Simulation summary

SevenNet-l3i5 (machine-learned potential) run on Ba2TlPCl2 (space group #187) finished: formation energy = -1.44 eV atom⁻¹
GFN1-xTB (tight binding) run on Ga2AlAsP2 (space group #20) finished: bulk modulus B = 62 GPa